* orthorhombic In2S3 (indium(III) sulfide) in Pbam, #55, sheet, number of layers: 1: rVV10 E_vac − E_CBM 4.77 eV
* monoclinic In5AsSb4 in Cm, #8: HISS+SOC calculated energy band gap 0.23 eV
* monoclinic Cd3Zn2Te5(010) surface in Cm, #8, 6.7 Å thin film: BEEF-vdW ionisation energy 5.48 eV
* orthorhombic KSmF4(001) surface in Pnma, #62, 7.7 Å thin film: HSE06 calculated energy band gap 5.57 eV
* TiCo4Ni4 in I4/mmm: PBEsol cell volume per atom 10.7 Å^3/atom
* Ca3Cu2O4Br2 in I4/mmm, neutral Ca vacancy (8-fold site), 33-atom cell, from the pure elements: r2SCAN+D3(BJ) E_form 7.28 eV
* TaMoTe4 in Pmn21, sheet, 2 layers: HSE06+D3(BJ) (remark: doubtful) workfunction 5.14 eV
* monoclinic Cu2GaFeS4 in C2, #5: HSE06 total magnetic moment per atom 0.62 μ_B/atom